Simulation summary

C13H13Br3O3 (space group #2) was studied in r2SCAN+rVV10, where its average Bader volume of C equals 7.9 Å3, its average Bader volume of H equals 6.5 Å3, its average Bader volume of O equals 15.0 Å3 and its average Bader volume of Br equals 36.0 Å3.
Within r2SCAN+rVV10, C18H14N2 (space group #7) is found to have an average Bader volume of C of 10.7 Å3, an average Bader volume of H of 6.5 Å3 and an average Bader volume of N of 14.8 Å3.